Relaxed structures from a DFT study of the reaction Si-H + H2S → Si-SH + H2 of one molecule with one Si-H bond in hydrogenated amorphous silicon carbide (SiC:H) with 42% H (modelled as Si40C44H60)

They can include metastable forms, forms that only their symmetry keeps from distorting, and reference structures, such as a clean host or a free molecule. Many lattices were held, and may come from another functional. Learned potentials proposed many of the starting structures, and made any amorphous part.

A cell of the film with the gas or its products, at a minimum along the reaction's path (44 C, 62 H, 1 S and 40 Si atoms), relaxed in r2SCAN+rVV10:
147
Lattice="10.943 0.0954 0.0464 0.0958 11.2304 -0.11 0.0471 -0.1086 11.5707" pbc="T T T"
H 4.671 2.116 0.002
Si 9.57 3.149 0.041
H 7.748 11.031 0.01
C 7.826 3.964 0.075
Si 8.336 5.76 0.052
H 0.713 7.346 0.138
H 6.949 7.785 0.07
H 3.017 1.072 0.155
C 6.761 6.73 0.223
H 5.559 11.035 0.242
Si 3.943 4.355 0.38
H 7.686 9.364 0.573
Si 1.642 9.618 0.75
C 0.218 10.817 0.703
Si 3.024 6.915 0.852
C 1.363 7.771 0.905
H 2.701 3.838 1.029
H 10.543 5.982 1.103
H 10.221 10.522 1.136
C 4.474 8.062 1.162
H 0.442 0.407 1.47
C 6.933 1.826 1.51
C 9.525 5.912 1.503
H 5.987 1.274 1.593
Si 6.859 3.727 1.701
C 5.253 4.8 1.703
Si 5.757 6.708 1.75
H 0.291 2.855 1.803
C 10.135 2.971 1.823
H 0.929 7.496 1.868
H 2.925 5.956 1.99
H 9.336 6.863 1.997
H 3.039 11.177 2.014
C 2.617 10.186 2.229
H 7.546 1.427 2.335
H 9.782 2.062 2.325
H 4.762 4.476 2.629
Si 9.514 4.502 2.732
Si 3.927 8.974 2.673
H 10.147 8.478 2.777
H 7.632 7.643 2.989
H 1.932 10.329 3.074
C 7.747 4.237 3.317
H 4.682 1.09 3.385
C 6.692 7.201 3.367
H 3.249 7.843 3.409
H 9.328 0.109 3.82
C 10.393 8.163 3.797
H 7.769 3.331 3.95
H 10.448 4.785 3.861
H 10.209 7.095 3.904
H 0.532 8.225 3.883
C 5.046 9.682 3.931
H 4.614 5.606 3.993
H 0.157 10.831 3.965
H 2.181 1.419 4.099
H 5.303 2.764 4.295
H 7.553 0.445 4.426
Si 7.005 5.66 4.365
Si 5.126 0.225 4.503
C 10.112 10.986 4.485
Si 6.232 8.508 4.703
C 5.178 5.383 4.908
Si 9.608 9.285 5.042
H 2.63 3.691 5.059
C 6.804 0.637 5.201
H 9.231 5.824 5.256
H 2.503 9.038 5.276
Si 4.953 3.631 5.439
H 2.906 6.677 5.393
H 6.874 1.696 5.456
C 7.784 9.135 5.54
Si 3.907 9.512 5.46
Si 2.51 1.394 5.555
H 9.835 2.267 5.574
H 0.982 5.782 5.819
C 8.272 5.979 5.773
C 3.852 0.144 5.901
C 3.115 3.186 5.925
Si 10.157 0.897 6.06
H 0.26 4.202 6.087
Si 4.214 6.487 6.087
H 1.34 10.812 6.058
C 5.018 8.158 6.245
C 1.055 0.63 6.473
Si 7.414 10.756 6.526
C 0.801 5.017 6.582
Si 8.409 7.737 6.678
C 6.238 3.663 6.801
H 0.097 8.023 6.778
C 10.104 8.677 6.76
Si 7.899 4.572 7.045
H 6.479 2.659 7.156
H 9.928 3.066 7.294
Si 2.398 4.336 7.298
H 0.141 5.436 7.35
C 8.942 0.302 7.46
H 5.309 1.633 7.509
Si 4.522 0.411 7.594
C 3.803 5.56 7.665
H 1.526 7.202 7.838
C 5.982 10.408 7.838
C 9.085 3.313 7.944
Si 5.738 8.505 7.976
H 2.839 9.51 8.058
Si 9.928 10.022 8.118
Si 5.101 4.292 8.168
Si 1.363 0.672 8.304
C 7.467 7.781 8.319
H 0.502 1.811 8.675
H 9.556 3.923 8.721
Si 8.655 1.671 8.841
Si 7.677 5.958 8.819
C 3.209 0.883 8.916
C 1.723 7.361 8.903
C 0.522 10.479 9.017
C 2.122 3.702 9.057
Si 3.397 6.586 9.203
Si 1.889 9.2 9.199
Si 3.705 2.721 9.332
H 1.193 3.177 9.253
C 6.221 4.933 9.484
H 0.946 6.832 9.459
C 4.839 7.774 9.503
Si 8.189 9.204 9.476
Si 6.541 10.956 9.525
H 2.089 4.605 9.677
H 9.906 5.227 9.748
C 6.994 1.555 9.754
H 9.641 6.949 9.87
C 9.152 5.984 9.96
H 10.697 8.534 10.027
Si 6.487 3.307 10.401
Si 5.503 6.274 10.511
Si 3.443 0.059 10.617
C 9.503 1.474 10.6
H 1.211 1.193 10.747
H 10.906 8.42 10.73
Si 10.974 0.367 10.761
C 2.724 9.623 10.779
C 5.264 10.579 10.831
C 4.718 2.898 10.938
H 10.614 3.972 11.029
C 3.704 5.812 10.954
Si 4.461 8.881 11.001
Si 7.818 1.117 11.426
S 8.851 8.835 11.517

A cell of the film after the reaction, with the volatile product taken out (44 C, 60 H, 1 S and 40 Si atoms), relaxed in r2SCAN+rVV10:
145
Lattice="10.943 0.0954 0.0464 0.0958 11.2304 -0.11 0.0471 -0.1086 11.5707" pbc="T T T"
H 4.666 2.121 0.006
Si 9.564 3.146 0.043
Si 8.351 5.785 0.029
C 7.829 3.983 0.063
H 0.693 7.481 0.072
H 7.035 7.878 0.091
H 7.779 10.976 0.098
H 3.021 1.086 0.161
C 6.803 6.815 0.207
H 5.564 11.029 0.25
Si 3.958 4.368 0.38
H 8.517 9.644 0.425
C 0.209 10.84 0.747
Si 1.639 9.641 0.774
Si 3.008 6.928 0.854
C 1.35 7.799 0.883
H 2.723 3.852 1.045
H 10.557 5.987 1.091
C 4.466 8.07 1.164
H 10.231 10.555 1.233
H 0.452 0.444 1.488
C 6.935 1.831 1.507
C 9.536 5.918 1.483
H 5.981 1.291 1.585
Si 6.867 3.739 1.686
C 5.277 4.828 1.683
Si 5.776 6.74 1.731
H 0.281 2.854 1.806
C 10.125 2.974 1.826
H 0.874 7.493 1.815
H 2.905 5.978 1.999
H 9.345 6.869 1.975
H 3.057 11.197 2.019
C 2.628 10.211 2.242
H 7.53 1.436 2.346
H 9.768 2.072 2.336
H 4.794 4.524 2.62
Si 9.51 4.516 2.722
H 10.105 8.484 2.739
Si 3.927 8.986 2.676
H 7.639 7.639 3.005
H 1.954 10.364 3.094
C 7.743 4.244 3.307
H 4.676 1.094 3.391
C 6.688 7.206 3.367
H 3.242 7.86 3.413
H 9.33 0.122 3.811
H 0.506 8.235 3.826
C 10.366 8.17 3.756
H 7.773 3.336 3.937
H 10.444 4.804 3.851
H 10.187 7.102 3.868
C 5.047 9.69 3.936
H 0.157 10.827 3.948
H 4.585 5.615 3.996
H 2.173 1.411 4.124
H 5.274 2.765 4.305
H 7.556 0.466 4.433
Si 6.985 5.658 4.359
Si 5.127 0.232 4.509
C 10.113 10.986 4.472
Si 6.228 8.51 4.702
C 5.153 5.388 4.907
Si 9.601 9.284 5.016
H 2.593 3.684 5.076
C 6.802 0.645 5.207
H 9.211 5.8 5.237
H 2.501 9.054 5.274
Si 4.921 3.637 5.444
H 2.884 6.689 5.392
H 6.866 1.702 5.476
H 9.889 2.267 5.543
C 7.781 9.135 5.533
Si 3.907 9.518 5.463
Si 2.505 1.388 5.58
H 0.951 5.784 5.841
C 8.259 5.965 5.761
C 3.862 0.149 5.916
C 3.089 3.188 5.941
Si 10.168 0.894 6.048
H 0.236 4.197 6.093
Si 4.188 6.495 6.09
H 1.343 10.789 6.062
C 5.01 8.158 6.243
C 1.056 0.603 6.489
Si 7.42 10.756 6.523
C 0.769 5.012 6.597
Si 8.412 7.723 6.655
H 0.117 8.024 6.724
C 10.113 8.664 6.72
C 6.199 3.674 6.809
Si 7.874 4.558 7.033
H 6.431 2.669 7.17
H 9.862 3.011 7.23
Si 2.369 4.338 7.314
C 8.948 0.309 7.436
H 0.102 5.42 7.363
Si 4.528 0.405 7.612
H 5.32 1.626 7.551
C 3.76 5.581 7.678
C 5.995 10.397 7.844
C 9.061 3.289 7.918
Si 5.732 8.496 7.971
H 1.277 7.111 8.062
H 2.756 9.425 8.075
Si 9.916 10.012 8.078
Si 5.072 4.314 8.181
Si 1.351 0.638 8.325
C 7.464 7.759 8.297
H 0.491 1.781 8.691
H 9.587 3.905 8.652
Si 8.652 1.654 8.841
Si 7.67 5.94 8.804
C 3.201 0.872 8.922
C 0.481 10.448 9.044
C 2.102 3.694 9.073
C 1.63 7.331 9.074
Si 3.359 6.593 9.233
Si 3.691 2.719 9.337
H 1.177 3.161 9.266
Si 1.834 9.177 9.254
Si 8.22 9.172 9.411
C 6.211 4.941 9.493
C 4.815 7.787 9.497
Si 6.543 10.93 9.537
H 2.063 4.593 9.699
H 9.855 5.116 9.731
C 6.998 1.523 9.774
H 0.937 6.856 9.773
H 9.732 6.85 9.751
C 9.164 5.936 9.918
Si 6.487 3.304 10.403
Si 5.514 6.31 10.511
Si 3.441 0.065 10.627
C 9.493 1.459 10.613
Si 10.953 0.342 10.783
H 1.199 1.159 10.754
C 2.714 9.642 10.797
C 5.262 10.581 10.838
C 4.718 2.9 10.938
H 10.623 3.946 11.023
C 3.718 5.825 10.966
Si 4.45 8.891 11.008
S 9.276 8.674 11.237
Si 7.824 1.077 11.444

A cell of the film with the gas or its products, at a minimum along the reaction's path (44 C, 62 H, 1 S and 40 Si atoms), relaxed in r2SCAN+rVV10:
147
Lattice="10.943 0.0954 0.0464 0.0958 11.2304 -0.11 0.0471 -0.1086 11.5707" pbc="T T T"
Si 9.596 3.164 0.036
C 7.872 4.013 0.042
Si 8.389 5.802 0.033
H 0.743 7.377 -0.019
H 3.08 1.144 0.133
H 7.174 7.955 0.086
H 7.911 10.934 0.055
C 6.886 6.899 0.185
H 5.618 11.075 0.19
Si 4.023 4.424 0.287
H 10.075 9.747 0.378
C 10.868 10.489 0.531
Si 1.595 9.573 0.664
H 2.75 3.903 0.845
Si 3.093 6.959 0.752
C 1.403 7.723 0.781
H 10.582 5.971 1.143
C 4.5 8.144 1.102
H 10.629 11.061 1.438
H 5.994 1.305 1.523
C 6.952 1.839 1.457
C 9.55 5.943 1.505
Si 6.869 3.755 1.641
C 5.308 4.882 1.612
Si 5.814 6.804 1.682
H 0.944 7.426 1.727
H 0.255 2.817 1.846
C 10.103 2.98 1.839
H 3.083 6.029 1.902
H 2.806 0.009 2.03
H 9.369 6.901 1.992
C 2.516 10.236 2.146
H 7.524 1.453 2.317
H 9.696 2.083 2.322
H 4.805 4.59 2.543
Si 3.886 9.053 2.595
Si 9.463 4.525 2.729
H 10.211 8.55 2.703
H 7.659 7.671 2.982
H 1.853 10.347 3.014
S 1.879 4.609 3.148
C 7.694 4.258 3.272
C 6.699 7.248 3.33
H 3.194 7.917 3.317
H 4.67 1.152 3.354
C 10.441 8.247 3.728
H 9.353 0.214 3.798
H 10.262 7.178 3.844
H 0.577 8.318 3.83
H 7.725 3.359 3.913
H 1.774 5.697 3.932
C 5.011 9.735 3.871
H 0.184 10.929 3.936
H 1.109 3.881 3.976
H 10.239 4.797 3.959
H 4.598 5.587 3.971
H 2.194 1.528 4.126
H 5.299 2.792 4.317
Si 6.987 5.694 4.325
H 7.549 0.494 4.366
Si 5.119 0.275 4.463
C 10.137 11.075 4.456
Si 6.227 8.569 4.637
C 5.175 5.412 4.889
Si 9.629 9.358 4.973
C 6.808 0.683 5.15
H 2.734 3.729 5.139
H 9.225 5.869 5.17
H 2.494 9.086 5.245
H 6.875 1.742 5.405
H 2.905 6.733 5.381
Si 3.9 9.559 5.417
Si 4.986 3.666 5.464
C 7.797 9.193 5.463
Si 2.535 1.457 5.581
H 9.862 2.352 5.574
C 8.28 6.016 5.713
C 3.861 0.183 5.877
Si 10.176 0.972 6.044
C 3.178 3.207 6.013
H 0.969 5.899 5.962
H 0.296 4.275 6.086
Si 4.228 6.538 6.053
H 1.341 10.886 6.078
C 5.026 8.213 6.187
C 1.066 0.709 6.487
Si 7.436 10.809 6.473
C 0.823 5.057 6.647
Si 8.427 7.781 6.59
H 0.123 8.074 6.683
C 10.125 8.723 6.68
C 6.294 3.722 6.801
Si 7.962 4.62 7.022
H 6.526 2.721 7.175
Si 2.442 4.38 7.334
C 8.97 0.35 7.417
H 10.022 3.14 7.379
H 5.324 1.688 7.475
H 0.155 5.387 7.451
Si 4.545 0.457 7.562
C 3.835 5.63 7.647
C 6.007 10.457 7.776
H 1.402 7.188 7.948
Si 5.766 8.56 7.907
C 9.129 3.356 7.974
H 2.826 9.51 8.009
Si 9.946 10.05 8.06
Si 5.155 4.374 8.16
C 7.494 7.826 8.225
Si 1.388 0.711 8.316
Si 8.7 1.686 8.829
H 0.553 1.834 8.784
H 9.532 3.967 8.791
Si 7.767 6.031 8.784
C 3.239 0.93 8.895
C 1.712 7.393 8.977
C 0.531 10.493 8.987
C 2.178 3.756 9.092
Si 3.439 6.657 9.176
Si 1.901 9.236 9.176
Si 3.765 2.769 9.308
H 1.253 3.223 9.285
C 4.879 7.857 9.444
Si 8.216 9.218 9.382
C 6.309 5.002 9.463
Si 6.574 10.971 9.466
H 0.984 6.91 9.634
C 7.054 1.548 9.747
H 2.148 4.65 9.722
H 10.036 5.408 9.738
C 9.226 6.103 9.967
H 9.65 7.111 9.955
Si 6.561 3.341 10.366
Si 5.608 6.389 10.455
Si 3.477 0.115 10.598
C 9.541 1.482 10.603
H 8.659 8.717 10.706
C 2.745 9.685 10.745
Si 10.946 0.292 10.758
C 5.299 10.638 10.782
C 4.799 2.941 10.889
C 3.819 5.882 10.88
H 1.217 1.027 10.97
H 10.653 3.984 11.035
Si 4.495 8.954 10.954
Si 7.871 1.047 11.418
H 4.78 2.068 11.545

A cell of the film with the gas or its products, at a minimum along the reaction's path (44 C, 62 H, 1 S and 40 Si atoms), relaxed in r2SCAN+rVV10:
147
Lattice="10.943 0.0954 0.0464 0.0958 11.2304 -0.11 0.0471 -0.1086 11.5707" pbc="T T T"
Si 9.578 3.17 0.032
C 7.857 4.023 0.041
Si 8.376 5.812 0.032
H 0.73 7.381 -0.005
H 3.065 1.154 0.141
H 7.162 7.965 0.088
H 7.895 10.942 0.063
C 6.874 6.909 0.19
H 5.602 11.083 0.199
Si 4.013 4.434 0.291
H 10.06 9.751 0.378
C 10.851 10.495 0.534
Si 1.579 9.58 0.672
Si 3.077 6.964 0.772
C 1.388 7.731 0.795
H 2.74 3.914 0.854
H 10.574 5.967 1.128
C 4.484 8.152 1.113
H 10.608 11.064 1.441
H 5.979 1.321 1.527
C 6.94 1.85 1.462
C 9.544 5.946 1.498
Si 6.865 3.766 1.643
C 5.3 4.893 1.62
Si 5.804 6.821 1.688
H 0.93 7.436 1.742
H 0.225 2.802 1.842
C 10.076 2.976 1.833
H 3.055 6.036 1.925
H 2.788 0.018 2.036
H 9.376 6.905 1.988
C 2.499 10.246 2.154
H 7.508 1.461 2.322
H 9.656 2.083 2.313
H 4.831 4.609 2.569
Si 3.869 9.063 2.607
Si 9.457 4.53 2.722
H 10.183 8.565 2.706
H 2.811 4.059 2.904
H 7.647 7.685 2.99
H 1.836 10.357 3.022
C 7.689 4.274 3.277
S 1.683 4.685 3.278
C 6.687 7.262 3.337
H 3.18 7.929 3.331
H 4.655 1.164 3.362
C 10.418 8.258 3.73
H 9.339 0.224 3.803
H 1.179 3.549 3.788
H 10.238 7.188 3.845
H 0.555 8.321 3.828
H 7.717 3.372 3.916
H 10.26 4.811 3.94
C 4.996 9.749 3.88
H 0.168 10.937 3.943
H 4.579 5.625 3.979
H 2.182 1.533 4.136
H 5.271 2.81 4.319
Si 6.974 5.708 4.331
H 7.535 0.511 4.375
Si 5.104 0.287 4.472
C 10.122 11.085 4.462
Si 6.211 8.581 4.646
C 5.157 5.429 4.893
Si 9.613 9.368 4.978
C 6.792 0.697 5.158
H 2.678 3.769 5.18
H 9.213 5.879 5.178
H 2.477 9.105 5.254
H 6.858 1.756 5.416
H 2.886 6.745 5.386
Si 3.884 9.572 5.427
Si 4.962 3.684 5.47
C 7.781 9.205 5.47
Si 2.52 1.469 5.593
H 9.845 2.362 5.58
C 8.267 6.026 5.718
C 3.847 0.198 5.886
H 0.97 5.868 5.928
C 3.155 3.224 6.021
Si 10.16 0.982 6.051
H 0.275 4.266 6.122
Si 4.201 6.553 6.06
H 1.327 10.898 6.083
C 5.01 8.226 6.195
C 1.05 0.72 6.493
Si 7.42 10.819 6.48
Si 8.412 7.792 6.596
C 0.806 5.065 6.654
H 0.107 8.08 6.684
C 10.109 8.732 6.685
C 6.272 3.736 6.804
Si 7.943 4.63 7.026
H 6.502 2.733 7.174
Si 2.419 4.395 7.349
C 8.954 0.358 7.422
H 10.001 3.152 7.385
H 0.143 5.432 7.446
H 5.311 1.699 7.49
Si 4.531 0.469 7.572
C 3.817 5.642 7.657
C 5.991 10.467 7.784
Si 5.749 8.57 7.913
C 9.107 3.364 7.979
H 1.385 7.194 7.96
H 2.813 9.518 8.017
Si 9.931 10.058 8.065
Si 5.135 4.386 8.166
C 7.477 7.836 8.23
Si 1.372 0.722 8.322
Si 8.682 1.693 8.832
H 0.538 1.844 8.79
H 9.508 3.976 8.796
Si 7.749 6.041 8.787
C 3.223 0.94 8.904
C 1.695 7.402 8.988
C 0.517 10.502 8.992
C 2.162 3.767 9.108
Si 3.423 6.667 9.187
Si 1.886 9.244 9.184
Si 3.748 2.779 9.316
H 1.237 3.233 9.301
Si 8.201 9.227 9.387
C 6.292 5.012 9.468
C 4.863 7.867 9.453
Si 6.557 10.979 9.474
H 0.969 6.921 9.648
H 2.132 4.659 9.741
H 10.02 5.417 9.735
C 7.037 1.557 9.752
C 9.211 6.112 9.966
H 9.634 7.12 9.954
Si 6.546 3.35 10.368
Si 5.593 6.4 10.462
Si 3.461 0.124 10.607
C 9.524 1.487 10.603
H 8.645 8.725 10.71
Si 10.93 0.3 10.762
C 2.729 9.694 10.754
C 5.283 10.646 10.79
C 4.786 2.95 10.895
C 3.805 5.893 10.894
H 1.2 1.036 10.978
H 10.638 3.988 11.034
Si 4.478 8.962 10.964
Si 7.856 1.055 11.422
H 4.768 2.076 11.551

A cell of the film with the gas or its products, at a minimum along the reaction's path (44 C, 62 H, 1 S and 40 Si atoms), relaxed in r2SCAN+rVV10:
147
Lattice="10.943 0.0954 0.0464 0.0958 11.2304 -0.11 0.0471 -0.1086 11.5707" pbc="T T T"
H 4.726 2.092 0.031
Si 9.606 3.1 0.029
H 3.042 1.114 0.077
C 7.876 3.949 0.08
Si 8.367 5.748 0.066
H 7.893 10.867 0.1
H 7.125 7.892 0.162
H 5.581 11.034 0.245
C 6.845 6.833 0.276
Si 4 4.336 0.369
H 10.054 9.712 0.422
C 10.84 10.465 0.537
C 1.317 7.733 0.585
Si 1.576 9.581 0.617
Si 2.959 6.882 0.736
H 10.624 5.737 0.92
H 2.75 3.817 1.003
C 4.366 8.038 1.211
C 9.654 5.847 1.421
H 0.683 7.369 1.388
H 10.622 11.071 1.425
C 6.996 1.783 1.524
H 3.022 0.037 1.626
H 6.047 1.239 1.633
Si 6.915 3.702 1.697
C 5.3 4.799 1.689
H 0.359 2.818 1.77
C 10.203 2.942 1.805
H 2.742 5.889 1.828
Si 5.749 6.729 1.77
H 9.651 6.849 1.838
C 2.598 10.413 1.962
H 9.851 2.041 2.321
H 7.606 1.413 2.365
H 4.813 4.473 2.62
Si 3.723 9.101 2.613
Si 9.594 4.49 2.706
H 9.016 8.689 2.689
H 1.999 10.823 2.782
H 7.568 7.61 3.015
H 10.72 8.425 2.991
H 3.701 6.395 3.077
C 7.821 4.227 3.293
H 4.635 1.016 3.384
C 6.646 7.164 3.406
C 9.736 8.336 3.44
H 4.119 6.791 3.555
H 9.555 7.283 3.646
S 2.059 8 3.613
H 9.334 0.249 3.798
H 10.519 4.788 3.839
H 1.34 9.12 3.764
H 7.861 3.326 3.935
C 4.858 9.588 3.962
H 0.13 10.882 3.974
H 2.183 1.443 4.134
H 4.762 5.343 4.095
H 7.485 0.326 4.393
H 5.373 2.683 4.368
Si 7.068 5.616 4.378
Si 5.048 0.144 4.512
C 10.076 11.072 4.474
Si 6.152 8.475 4.71
Si 9.483 9.367 4.945
C 5.321 5.254 5.019
H 2.771 3.686 5.097
C 6.75 0.556 5.17
H 9.315 5.794 5.276
H 6.828 1.625 5.373
H 3.01 6.476 5.418
Si 5.069 3.521 5.548
C 7.709 9.141 5.536
Si 2.514 1.397 5.59
H 9.787 2.334 5.619
Si 3.817 9.448 5.588
H 1.055 5.742 5.821
C 8.342 5.939 5.766
C 3.817 0.107 5.926
H 2.429 9.06 5.919
C 3.199 3.151 5.975
Si 10.125 0.956 6.071
H 0.34 4.159 6.099
Si 4.304 6.393 6.124
H 1.288 10.869 6.098
C 5.017 8.109 6.266
C 1.024 0.697 6.501
Si 7.375 10.741 6.531
C 0.874 4.982 6.591
Si 8.416 7.722 6.614
H 0.104 8.045 6.595
C 10.097 8.683 6.61
C 6.346 3.575 6.905
Si 7.987 4.54 7.081
H 6.607 2.598 7.317
Si 2.466 4.309 7.324
H 0.206 5.404 7.35
C 8.929 0.3 7.44
H 5.313 1.612 7.481
H 10.057 3.083 7.466
Si 4.518 0.396 7.595
C 3.878 5.515 7.706
H 1.597 7.198 7.789
C 5.965 10.388 7.84
C 9.151 3.297 8.043
Si 5.756 8.481 7.972
H 2.875 9.507 8.032
Si 9.93 9.992 8.036
Si 5.178 4.266 8.228
Si 1.368 0.663 8.328
C 7.489 7.758 8.26
H 0.528 1.763 8.835
Si 7.747 5.965 8.823
C 3.223 0.882 8.905
Si 8.677 1.623 8.867
H 9.539 3.897 8.873
C 1.756 7.34 8.866
C 0.519 10.423 8.967
C 2.173 3.683 9.083
Si 1.911 9.181 9.141
Si 3.446 6.562 9.204
H 1.249 3.147 9.265
Si 3.756 2.702 9.355
H 0.936 6.825 9.375
Si 8.221 9.154 9.399
C 6.304 4.933 9.53
C 4.872 7.773 9.517
Si 6.555 10.9 9.52
H 2.118 4.588 9.696
C 7.03 1.484 9.799
H 10.007 5.359 9.794
C 9.195 6.058 10
H 9.622 7.063 10
Si 6.545 3.271 10.43
Si 5.584 6.307 10.527
Si 3.467 0.056 10.584
C 9.521 1.409 10.618
Si 10.927 0.229 10.743
H 8.67 8.662 10.726
C 2.728 9.64 10.71
C 5.279 10.563 10.842
C 3.786 5.785 10.93
H 1.201 0.957 10.958
C 4.777 2.866 10.956
H 10.637 3.895 10.955
Si 4.444 8.881 11.01
H 0.843 7.435 11.211
Si 7.869 0.98 11.462

A cell of the film after the reaction, with the volatile product taken out (44 C, 60 H, 1 S and 40 Si atoms), relaxed in r2SCAN+rVV10:
145
Lattice="10.943 0.0954 0.0464 0.0958 11.2304 -0.11 0.0471 -0.1086 11.5707" pbc="T T T"
H 4.754 2.13 0.013
Si 9.627 3.139 0.033
Si 8.397 5.778 0.041
C 7.896 3.985 0.07
H 7.163 7.924 0.114
H 7.916 10.908 0.095
H 3.078 1.111 0.154
C 6.883 6.867 0.23
H 5.612 11.051 0.24
H 10.051 9.697 0.337
Si 4.025 4.38 0.357
C 10.839 10.437 0.504
C 1.353 7.677 0.602
Si 1.565 9.527 0.621
Si 3.032 6.887 0.712
H 2.772 3.847 0.972
H 10.633 5.812 0.973
C 4.435 8.072 1.158
C 9.641 5.896 1.434
H 10.6 10.998 1.417
C 7.01 1.825 1.515
H 0.768 7.329 1.451
H 6.06 1.281 1.617
Si 6.924 3.744 1.684
C 5.328 4.85 1.669
Si 5.797 6.775 1.725
H 0.353 2.873 1.802
C 10.197 2.988 1.818
H 2.941 5.859 1.773
H 2.878 11.225 1.807
H 9.597 6.893 1.862
C 2.476 10.243 2.092
H 9.847 2.082 2.329
H 7.614 1.456 2.36
H 4.84 4.559 2.609
H 9.482 8.654 2.645
Si 3.78 9.032 2.608
Si 9.574 4.535 2.714
H 1.81 10.415 2.946
H 7.628 7.695 2.996
H 0.169 8.467 3.247
C 7.796 4.282 3.295
H 4.641 1.107 3.373
C 6.687 7.252 3.359
S 2.549 7.436 3.481
C 10.064 8.365 3.529
H 9.967 7.294 3.703
H 9.353 0.299 3.811
H 10.5 4.832 3.848
H 7.828 3.388 3.946
C 4.883 9.672 3.932
H 4.617 5.656 4.027
H 0.154 10.938 3.976
H 2.195 1.459 4.125
H 5.343 2.808 4.291
Si 7.027 5.7 4.344
H 7.515 0.418 4.381
H 2.026 8.221 4.435
Si 5.072 0.229 4.488
C 10.103 11.123 4.481
Si 6.174 8.545 4.681
C 5.208 5.421 4.923
Si 9.542 9.409 4.954
H 2.688 3.752 5.078
C 6.772 0.633 5.155
H 9.268 5.861 5.202
H 6.833 1.704 5.361
Si 5.003 3.667 5.447
C 7.743 9.197 5.5
Si 2.528 1.458 5.581
H 9.817 2.385 5.63
Si 3.877 9.56 5.559
C 8.314 6.007 5.731
H 2.89 6.624 5.664
H 2.438 9.183 5.672
H 1.013 5.762 5.82
C 3.861 0.198 5.931
C 3.17 3.23 5.935
Si 10.153 1.005 6.077
Si 4.269 6.498 6.149
H 1.316 10.923 6.099
H 0.327 4.183 6.162
C 5.024 8.197 6.252
C 1.053 0.748 6.509
Si 7.404 10.8 6.511
C 0.861 5.027 6.618
Si 8.425 7.777 6.595
H 0.112 8.076 6.619
C 10.114 8.73 6.629
C 6.307 3.684 6.801
Si 7.969 4.601 7.033
H 6.561 2.673 7.126
Si 2.476 4.37 7.322
C 8.954 0.343 7.438
H 0.206 5.463 7.38
H 5.359 1.671 7.54
H 10.042 3.152 7.471
Si 4.553 0.458 7.612
C 3.907 5.557 7.709
H 1.607 7.236 7.799
C 5.997 10.441 7.829
C 9.117 3.342 8.023
Si 5.777 8.539 7.96
H 2.887 9.538 8.025
Si 9.951 10.036 8.045
Si 5.198 4.304 8.198
C 7.506 7.806 8.242
Si 1.393 0.707 8.337
H 0.549 1.803 8.85
Si 7.773 6.008 8.795
C 3.243 0.917 8.929
Si 8.689 1.663 8.86
H 9.47 3.953 8.861
C 1.777 7.378 8.873
C 0.545 10.463 8.97
C 2.196 3.727 9.076
Si 3.472 6.601 9.195
Si 1.932 9.218 9.152
Si 3.779 2.744 9.349
H 1.271 3.191 9.257
H 0.964 6.862 9.391
Si 8.236 9.195 9.394
C 6.34 4.959 9.496
C 4.898 7.815 9.494
Si 6.579 10.941 9.516
H 2.141 4.629 9.695
C 7.052 1.519 9.797
H 10.042 5.394 9.755
C 9.227 6.088 9.972
H 9.65 7.095 9.973
Si 6.57 3.31 10.413
Si 5.62 6.337 10.488
Si 3.482 0.085 10.62
C 9.547 1.448 10.617
H 8.678 8.685 10.714
C 2.747 9.658 10.736
Si 10.946 0.253 10.751
C 5.301 10.597 10.833
C 4.804 2.908 10.944
C 3.832 5.813 10.891
H 1.222 0.972 10.99
H 10.661 3.941 10.972
Si 4.482 8.912 10.995
H 0.847 7.322 11.261
Si 7.89 1.022 11.458
